formula & space group & functional & result & expt. \\
\hline
ZnZrTe & P4/nmm, tetragonal & r2SCAN+D4 & crystallographic density Dx 7.23 g/cm³; E_compound − E_competing phases 246 meV atom⁻¹; total DOS at the Fermi energy 0.83 per eV per atom & - \\
Na3TmHg2Pb2 & R3m, rhombohedral & DFT-r2SCAN & crystallographic density Dx 8.61 g/cm³; E_compound − E_competing phases 37 meV atom⁻¹; total DOS at the Fermi energy 0.43 per eV per atom & - \\
Rb2Se3 & Cmc21, orthorhombic & r2SCAN+rVV10 & crystallographic density Dx 4.10 g/cm³; E_compound − E_competing phases -39 meV atom⁻¹; cohesive energy 2.92 eV/atom & - \\
Lu2NiZn & Fm-3m, cubic & DFT-r2SCAN & crystallographic density Dx 10.34 g/cm³; E_compound − E_competing phases 34 meV atom⁻¹; cohesive energy 4.08 eV/atom; total DOS at the Fermi energy 0.49 per eV per atom & - \\
ThOs & Pm-3m, cubic & r2SCAN+rVV10 & crystallographic density Dx 15.68 g/cm³; cohesive energy 7.56 eV/atom; total DOS at the Fermi energy 0.311 per eV per atom & - \\
Cr2Be3B & P63/mmc, hexagonal & DFT-r2SCAN & crystallographic density Dx 4.76 g/cm³; E_compound − E_competing phases 80 meV atom⁻¹; cohesive energy 4.31 eV/atom; total DOS at the Fermi energy 0.42 per eV per atom & - \\
TaH3As2O9 & Cc, monoclinic & DFT-r2SCAN & crystallographic density Dx 4.65 g/cm³; E_compound − E_competing phases 21 meV atom⁻¹; cohesive energy 4.70 eV/atom & - \\
K2HfSe3 & P-31m, trigonal & r2SCAN+rVV10 & crystallographic density Dx 4.83 g/cm³; E_compound − E_competing phases 25 meV atom⁻¹; cohesive energy 4.32 eV/atom & - \\
AlSi3As & Cc, monoclinic & DFT-PBE & crystallographic density Dx 2.80 g/cm³; E_compound − E_competing phases 188 meV atom⁻¹; cohesive energy 4.02 eV/atom & - \\
CaPd3Si2 & P6/mmm & DFT-PBEsol & crystallographic density Dx 6.88 g/cm³; total DOS at the Fermi energy 0.49 per eV per atom & - \\
GeI3F & R3m, rhombohedral & r2SCAN+rVV10 & crystallographic density Dx 4.15 g/cm³; E_compound − E_competing phases 29 meV atom⁻¹; cohesive energy 2.70 eV/atom & - \\
NaPaPt4 & F-43m, cubic & DFT-r2SCAN & crystallographic density Dx 15.91 g/cm³; E_compound − E_competing phases 29 meV atom⁻¹; cohesive energy 5.84 eV/atom; total DOS at the Fermi energy 0.50 per eV per atom & - \\
GdZrH4 & P4/mmm & DFT-r2SCAN & crystallographic density Dx 6.62 g/cm³; E_compound − E_competing phases 9 meV atom⁻¹; cohesive energy 3.85 eV/atom; total DOS at the Fermi energy 0.14 per eV per atom & - \\
Na4SrSb2 & R-3m, rhombohedral & r2SCAN+rVV10 & crystallographic density Dx 3.41 g/cm³; E_compound − E_competing phases 29 meV atom⁻¹; cohesive energy 2.46 eV/atom & - \\
LiCu2S2 & I4/mmm & DFT-r2SCAN & crystallographic density Dx 3.99 g/cm³; cohesive energy 3.56 eV/atom; total DOS at the Fermi energy 0.616 per eV per atom & - \\
platinum digermanide (PtGe2) & Fm-3m, cubic & DFT-r2SCAN & crystallographic density Dx 10.38 g/cm³; E_compound − E_competing phases 67 meV atom⁻¹; cohesive energy 4.75 eV/atom; total DOS at the Fermi energy 0.37 per eV per atom & - \\
BaRh2Ge2 & I4/mmm, tetragonal & DFT-r2SCAN & crystallographic density Dx 7.58 g/cm³; cohesive energy 4.96 eV/atom; total DOS at the Fermi energy 0.224 per eV per atom & - \\
PdO2 & R-3m & DFT-PBE & crystallographic density Dx 5.42 g/cm³; E_compound − E_competing phases -64 meV atom⁻¹; cohesive energy 3.69 eV/atom & PdO2 (rutile, P42/mnm): density = 7.44 g/cm³ (powder, pycnometric) \\
indium(III) iodide (InI3) & R-3, rhombohedral & r2SCAN+rVV10 & crystallographic density Dx 5.28 g/cm³; E_compound − E_competing phases -131 meV atom⁻¹; cohesive energy 2.37 eV/atom & InI3 (P21/c): cohesive energy = 2.06 eV per atom (heats of formation); InI3 (monoclinic, P21/c): density = 4.69 g/cm³ (298 K) \\
K2Li2Be3F10 & Fdd2, orthorhombic & r2SCAN+rVV10 & crystallographic density Dx 2.35 g/cm³; cohesive energy 4.88 eV/atom & - \\
half-Heusler MgPdSb & F-43m, cubic & DFT-r2SCAN & crystallographic density Dx 6.72 g/cm³; cohesive energy 3.45 eV/atom; total DOS at the Fermi energy 0.40 per eV per atom & - \\
BSeBr & P21/c, monoclinic & r2SCAN+rVV10 & crystallographic density Dx 3.73 g/cm³; E_compound − E_competing phases 54 meV atom⁻¹; cohesive energy 3.80 eV/atom & - \\
CaWN3 & C2/m, monoclinic & DFT-r2SCAN & crystallographic density Dx 6.10 g/cm³; cohesive energy 5.68 eV/atom & - \\
K2Na(SCN)3 & R3c, rhombohedral & DFT-r2SCAN & crystallographic density Dx 1.69 g/cm³; E_compound − E_competing phases 76 meV atom⁻¹; cohesive energy 4.54 eV/atom & - \\
LiMgAuSb & F-43m, cubic & DFT-r2SCAN & crystallographic density Dx 7.37 g/cm³; E_compound − E_competing phases 329 meV atom⁻¹; total DOS at the Fermi energy 0.60 per eV per atom & - \\
Sr3Ga2As4 & C2/c, monoclinic & DFT-r2SCAN & crystallographic density Dx 4.79 g/cm³; E_compound − E_competing phases -6 meV atom⁻¹; cohesive energy 3.56 eV/atom & density = 4.847 g/cm³ (single crystal, 200 K, calculated from X-ray cell) \\
BiCl3 & P63/m & DFT-r2SCAN & crystallographic density Dx 4.90 g/cm³; E_compound − E_competing phases 27 meV atom⁻¹; cohesive energy 2.67 eV/atom & BiCl3 (Pna21): density = 4.75 g/cm³ (printed as specific gravity); BiCl3 (phase not stated): cohesive energy = 2.47 eV per atom (heats of formation) \\
BaMg(CO3)2 & R-3m & DFT-r2SCAN & crystallographic density Dx 3.86 g/cm³; E_compound − E_competing phases 2 meV atom⁻¹; cohesive energy 5.93 eV/atom & BaMg(CO3)2 (norsethite, R32): density = 3.838 g/cm³ (298 K, X-ray) \\
Ca2Pt & Pnma, orthorhombic & DFT-r2SCAN & crystallographic density Dx 5.86 g/cm³; E_compound − E_competing phases 12 meV atom⁻¹; cohesive energy 4.09 eV/atom; total DOS at the Fermi energy 0.32 per eV per atom & - \\
BiTaO4 & C2/c & DFT-r2SCAN & crystallographic density Dx 9.53 g/cm³; cohesive energy 5.99 eV/atom & BiTaO4 (phase not stated): density = 9.149 g/cm³ (from XRD lattice parameters) \\
K3Na3(NO2)Br5 & P1, triclinic & DFT-r2SCAN & crystallographic density Dx 2.83 g/cm³; E_compound − E_competing phases 32 meV atom⁻¹ & - \\
LaCoNiAl5 & Imm2, orthorhombic & DFT-r2SCAN & crystallographic density Dx 4.79 g/cm³; E_compound − E_competing phases 16 meV atom⁻¹; cohesive energy 4.47 eV/atom; total DOS at the Fermi energy 0.38 per eV per atom & - \\